At the r²SCAN+rVV10 level, Na2I3Br6 (space group C2/c) shows a (ρλ)_max (worst transport axis) of 670 ×10⁻¹⁶ Ω m².
According to DFT-r2SCAN, Hf2MnIr (space group P4/mmm) has a calculated Eg (with SOC) of 0.00 eV.